{"formula": "(0001) surface of AlN with 3/4 of the first-layer aluminum atoms bonded to NH2 and 1/4 to NH3", "case": "etch step *Al + *NH2 + HF(g) + HF(g) → *Al-F + HF(g) + NH3(g) (HF turning NH2 into NH3, with a second HF as the proton's relay), 1.00 nm² surface cell", "xc": "r2SCAN+rVV10", "remark": "not checked against measurements; a higher saddle may lie on the way; the polar slab has an unscreened field; the saddle covers only a later part of the step; the saddle covers only part of the step", "energy barrier for the back reaction from the adsorbed product complex [eV]": 0.72}
{"formula": "a Si dangling bond (backed by three Si) near the interface of HfSiO4 on Si(001)", "case": "0.6 Å into the Si from interface 1, the upper (001) face of Si against HfSiO4, total charge 0, reaction: Si• + H2 → Si-H + H", "xc": "r2SCAN", "remark": "one path at one site in one model; the released atom ends up bonded, not free; the products have a lower arrangement; the same calculation in HSE06 missed its lab check", "Ea,rev [eV]": 0.05, "total-energy change from initial to final state [eV]": 0.99}
{"formula": "an N dangling bond (backed by three Ga) near the interface of Si3N4 on GaN(1-100)", "case": "1.0 Å into the GaN from interface 2, total charge 0, reaction: N• + H2 → N-H + H", "xc": "RPBE", "remark": "one path at one site in one model; a doubtful saddle; no saddle lies above both ends; more than one step, with one saddle converged; not checked against measurements", "Ea,rev [eV]": 0.86}
{"formula": "H-terminated Si(111) with one H per top-layer Si atom", "case": "etch step (*Si)SiCl3 + HF(g) + H2O(g) → *SiH + H2O(g) + SiCl3F(g) (HF breaking the last Si-Si back bond, with H2O as the proton's relay), 1.15 nm² surface cell", "xc": "rev-vdW-DF2//r2SCAN+rVV10", "remark": "r2SCAN+rVV10 missed its lab check on barriers; a higher saddle may lie on the way; the saddle covers only a later part of the step; the saddle covers only part of the step", "energy barrier of the back reaction from the adsorbed products [eV]": 2.39}
{"formula": "SiO2 on Si(110)", "case": "Si dangling bond (backed by three Si, a centre of the Pb family) near the interface, 0.9 Å into the Si from interface 1, total charge 0, reaction: Si• + NH3 → Si-NH2 + H", "xc": "r2SCAN", "remark": "one path at one site in one model; the released atom ends up bonded, not free; an end point may not be fully relaxed; more than one step, with one saddle converged; not checked against measurements", "Ea,rev [eV]": 0.60}
{"formula": "a-InGaZnO4 with 6.9 OH/nm²", "case": "reaction O-H* + O-Zr(NMe2)3* → (O)2Zr(NMe2)2* + HNMe2 (later ligand exchange; following O-H* + Zr(NMe2)4 → O-Zr(NMe2)3* + HNMe2; the grafted Zr is bonded to one O and one OH of the surface), 1.16 nm² surface cell", "xc": "r2SCAN+rVV10", "remark": "this method missed its lab check on barriers; a lower path may exist; may be largely strain; one patch of a glass that a learned potential made; other bonds change too; the saddle may be that of another motion", "reverse barrier height with respect to the products in their adsorbed state [eV]": 0.72, "energetic span of the reaction path, desorption included (largest rise from any state to a later one) [eV]": 0.85}
{"formula": "•Ge≡Ge3 defect near the GeO2/Ge(001) interface", "case": "1.5 Å into the Ge from interface 2, total charge 0, reaction: Ge• + HF → Ge-F + H", "xc": "HISS", "remark": "one path at one site in one model; the released atom ends up bonded, not free; more than one step, with one saddle converged; not checked against measurements", "Ea,rev [eV]": 0.71}
{"formula": "GaN(0001), with OH on three in four of the top Ga atoms and H2O on the rest", "case": "reaction O-H* + Hf(NMe2)4 → O-Hf(NMe2)3* + HNMe2 (first ligand exchange), 1.05 nm² cell", "xc": "RPBE//r2SCAN+rVV10", "remark": "r2SCAN+rVV10 missed its lab check on barriers; a barrierless path may exist; a lower path may exist; other bonds change too; the polar slab has an unscreened field", "reverse barrier height with respect to the products in their adsorbed state [eV]": 1.43}
{"formula": "near-interface O vacancy at Al2O3 on cation-terminated In0.5Ga0.5As(001)", "case": "5.8 Å into the amorphous Al2O3 from interface 1, the upper cation-terminated (001) face of In0.5Ga0.5As against Al2O3, total charge +1, reaction: H in the O vacancy → the vacancy + H on a nearby anion", "xc": "r2SCAN", "remark": "one path at one site in one model; the products have a lower arrangement; not checked against measurements", "Ea,rev [eV]": 0.07, "total-energy change from initial to final state [eV]": 2.37}
{"formula": "oxygen vacancy (V_O) close to the interface between amorphous Al2O3 and amorphous InGa3Zn2O8", "case": "2.0 Å into the amorphous Al2O3 from interface 1, total charge +1, reaction: H in the O vacancy → the vacancy + H on a nearby anion", "xc": "r2SCAN", "remark": "one path at one site in one model; the products have a lower arrangement; not checked against measurements", "Ea,rev [eV]": 0.89, "total-energy change from initial to final state [eV]": 1.53}
{"formula": "fluorinated monoclinic ZrO2(-111), with 18.0 F per nm²", "case": "etch step HCl(g) → Cl (on 1 Zr) + H (on 1 O) (HCl splitting its H-Cl bond, starting over Zr and O), 1.33 nm² cell", "xc": "rev-vdW-DF2//r2SCAN+rVV10", "remark": "not checked against measurements; a higher saddle may lie on the way; the saddle covers only a later part of the step; the saddle covers only part of the step; the surface is metastable, as it has a lower form", "Ea,rev [eV]": 0.02}
{"formula": "hydrogen-covered Si0.25Ge0.75 (001) surface with 2×1 periodicity, apart from the reaction site", "case": "reaction Ge2H6(g) → GeH3* + GeH3* (dissociative adsorption) at the two atoms of one dimer (bare Si and bare Si), 2.51 nm² surface cell", "xc": "RPBE//r2SCAN+rVV10", "remark": "r2SCAN+rVV10 missed its lab check on barriers; a lower path may exist; one random arrangement of the alloy; other bonds change too; the product isn't quite the equation's", "Ea,rev [eV]": 1.25}
{"formula": "SiO2 on biaxially strained Si0.75Ge0.25(110) (in-plane lattice constant of Si)", "case": "Si dangling bond (backed by three Si, a centre of the Pb family) near the interface, 0.9 Å into the Si0.75Ge0.25 from interface 1, total charge 0, reaction: Si• + H2O → Si-OH + H", "xc": "r2SCAN+rVV10", "remark": "one path at one site in one model; the bonds that change differ from those named; the released atom ends up bonded, not free; not checked against measurements", "Ea,rev [eV]": 0.75}
{"formula": "oxygen vacancy (V_O) close to the interface between amorphous Al2O3 and amorphous InGaZnO4", "case": "2.4 Å into the amorphous InGaZnO4 from interface 1, total charge 0, reaction: the O vacancy + H2 → 2 H on its cations", "xc": "r2SCAN+rVV10", "remark": "one path at one site in one model; the H2 is bound to the site; may include a change elsewhere in the stack; not checked against measurements", "Ea,rev [eV]": 1.51}
{"formula": "β-Si3N4(0001) with surface densities of 6.0 NH2/nm² and 6.0 NH/nm²", "case": "etch step (*N)SiF3 + NH3(g) → *NH + SiF3(NH2)(g) (NH3 breaking the last Si-N back bond; once the site has reacted with 2 HF), 1.50 nm² surface cell", "xc": "ωB97M-V//r2SCAN+rVV10", "remark": "r2SCAN+rVV10 missed its lab check on barriers; a higher saddle may lie on the way; the by-product is still bonded; the saddle covers only a later part of the step; the saddle covers only part of the step", "energy barrier of the back reaction from the adsorbed products [eV]": 0.67}
{"formula": "oxygen vacancy (V_O) close to the interface between amorphous Al2O3 and amorphous InGaZn4O7", "case": "2.1 Å into the amorphous Al2O3 from interface 2, total charge +2, reaction: H in the O vacancy + H on a nearby anion → the vacancy + H2", "xc": "HISS", "remark": "one path at one site in one model; the products have a lower arrangement; not checked against measurements", "Ea,rev [eV]": 0.35, "total-energy change from initial to final state [eV]": 1.02}